First-principles data

CsTe2O6 in Fd-3m, neutral N interstitial, 36-atom cell / DFT-HSE06 / average DOS within approximately ±0.4 eV of the Fermi level: 0.065 states/eV per atom
SrAl in C2/m / r²SCAN+D4 / average DOS within approximately ±0.4 eV of the Fermi level: 0.619 states/eV per atom
Mg2Mo3O8 in P63mc, Sc substituting for Mo, 1 in 6 / DFT-PBEsol (remark: doubtful: this method may have relaxed the cell to another structure than the given one) / average DOS within approximately ±0.4 eV of the Fermi level: 0.176 states/eV per atom
Ge₂SiC in Pm, neutral C vacancy (site 1 of 3), 24 atoms per supercell / GFN1-xTB (tight binding) / average DOS within approximately ±0.4 eV of the Fermi level: 0.199 states/eV per atom
Y₂Nb₁₆C₉ in C2/m, intermediate pair / DFT-r2SCAN / average DOS within approximately ±0.4 eV of the Fermi level: 0.560 states/eV per atom
manganese aluminum boride MAB phase in Cmmm, substitutional W impurity at the Mn site, 1 in every 10 substituted / DFT-r2SCAN / average DOS within approximately ±0.4 eV of the Fermi level: 0.418 states/eV per atom / spin polarization P close to the Fermi level: 27.53 % / total spin moment m_s of the cell: 3.725 Bohr magnetons / largest on-site spin moment: 1.085 Bohr magnetons
Ti₂PtPd in Cmmm, substitutional Au impurity at the Pd site, 1 in every 8 substituted / BEEF-vdW / average DOS within approximately ±0.4 eV of the Fermi level: 1.133 states/eV per atom
MnB (manganese monoboride) in Cmcm, substitutional Sc impurity at the Mn site, 1 in every 12 substituted / DFT-r2SCAN / average DOS within approximately ±0.4 eV of the Fermi level: 0.379 states/eV per atom / spin polarization P close to the Fermi level: 4.35 % / total spin moment m_s of the cell: 22.55 Bohr magnetons / largest on-site spin moment: 2.267 Bohr magnetons
La₂Ni₂Au in Cmmm, substitutional Ba impurity at the La site, 25% Ba doping / HISS / average DOS within approximately ±0.4 eV of the Fermi level: 0.504 states/eV per atom
Au₁₃Cu₃ in Amm2, substitutional Pt impurity at the Au site (site 4 of 7), 1 in every 26 substituted / DFT-HSE06 / average DOS within approximately ±0.4 eV of the Fermi level: 0.227 states/eV per atom
Ca₂Rh₃Pt in R3̄m, substitutional Ag impurity at the Rh site, 1 in every 12 substituted / optB88-vdW / average DOS within approximately ±0.4 eV of the Fermi level: 0.710 states/eV per atom
PtCu₆Zn in P4/mmm, neutral Pt antisite on the Cu site (site 1 of 2), 32 atoms per supercell / DFT-PBEsol / average DOS within approximately ±0.4 eV of the Fermi level: 0.307 states/eV per atom